Simulation summary

| Formula | Theory | Remark | Barrier height from the adsorbed reactant to the transition state [eV] |
|---|---|---|---|
| CHCCCHO* → CHCCCO* + H* on Ir(100) | r2SCAN+rVV10//rev-vdW-DF2 | the same calculation in rev-vdW-DF2 missed its lab check | 0.79 |